DFT results

1. LuNbO4 (C2/m): SevenNet-l3i5 (machine-learned potential) volume 15.1 Å³/atom